Relaxed structures from a DFT study of the aqueous cleavage of the Si-Si bond of Si(OH)3-SiH2F (a cluster model of silicon) by OH⁻; 3 further explicit waters

They can include metastable forms and fragments. Learned potentials proposed many of the starting structures.

The reactants' complex (1 F, 12 H, 7 O and 2 Si atoms, charge -1, singlet), relaxed in B3LYP-D4 in a continuum of water:
22
pbc="F F F"
O 0.106 0.588 -2.255
Si 0.185 0.677 -0.602
O 1.231 1.945 -0.385
O 0.594 -0.677 0.133
Si -1.927 1.267 0.249
F -2.523 2.66 -0.414
O 1.561 -0.496 2.558
O -1.15 -1.703 -3.099
O -0.362 -2.926 -0.798
O 1.954 2.183 2.254
H -0.373 -0.198 -2.617
H 1.502 2.11 0.553
H 2.397 -0.984 2.579
H -2.983 0.249 -0.013
H -1.927 1.525 1.717
H 1.203 -0.614 1.618
H -0.921 -2.243 -2.298
H -2.116 -1.626 -3.085
H 0.385 -3.525 -0.942
H 0.04 -2.081 -0.411
H 1.837 1.222 2.475
H 1.286 2.647 2.782

The products' complex (1 F, 12 H, 7 O and 2 Si atoms, charge -1, singlet), relaxed in B3LYP-D4 in a continuum of water:
22
pbc="F F F"
O -1.308 -2.016 0.029
Si -1.575 -0.409 0.294
O -1.328 0.435 -1.133
O -3.216 -0.28 0.507
Si 0.963 1.01 -1.94
F 2.472 1.417 -2.506
O -0.672 0.23 1.423
O -0.554 2.853 1.704
O 1.309 -2.793 0.327
O 1.803 -0.517 1.723
H -0.373 -2.329 0.108
H -1.858 0.16 -1.897
H -3.602 -0.787 1.236
H 0.115 1.242 -3.124
H 0.785 1.957 -0.828
H -0.074 3.166 0.923
H 1.147 -0.401 -1.56
H -0.606 1.857 1.58
H 1.754 -2.751 -0.533
H 1.61 -1.98 0.811
H 2.358 0.121 1.251
H 0.851 -0.187 1.604

An intermediate (1 F, 12 H, 7 O and 2 Si atoms, charge -1, singlet), relaxed in B3LYP-D4 in a continuum of water:
22
pbc="F F F"
O 1.364 -0.743 -1.197
Si 0.532 0.657 -0.709
O -1.169 0.631 -0.732
O 0.673 1.299 -2.354
Si 1.576 2.434 0.408
F 2.084 3.71 -0.524
O 0.452 -0.009 0.967
O -2.445 -1.692 0.056
O -1.534 -0.834 2.569
O -0.102 -3.095 -0.703
H 1.642 -0.704 -2.124
H -1.525 0.986 -1.559
H 0.459 2.239 -2.438
H 0.698 3.074 1.429
H 2.811 2.003 1.125
H 1.24 -0.518 1.207
H -2.054 -0.863 -0.309
H -2.288 -1.578 1.018
H -0.779 -0.51 2.003
H -1.135 -1.474 3.177
H 0.46 -2.309 -0.88
H -0.96 -2.702 -0.428

An intermediate (1 F, 12 H, 7 O and 2 Si atoms, charge -1, singlet), relaxed in B3LYP-D4 in a continuum of water:
22
pbc="F F F"
O -0.814 -1.083 0.168
Si 0.542 -1.65 -0.569
O 0.25 -2.855 -1.645
O 1.468 -2.382 0.556
Si -2.556 0.972 -1.651
F -1.542 2.386 -1.709
O 1.295 -0.431 -1.357
O -0.016 0.816 2.029
O 2.141 -0.787 2.649
O 0.833 2.038 -0.354
H -1.434 -0.502 -0.407
H -0.177 -2.622 -2.482
H 1.76 -1.834 1.331
H -3.864 1.682 -1.306
H -2.832 0.865 -3.15
H 1.166 0.492 -1.007
H -0.468 0.13 1.483
H -0.674 1.132 2.666
H 2.959 -0.297 2.476
H 1.418 -0.122 2.557
H 0.005 2.266 -0.826
H 0.539 1.786 0.548
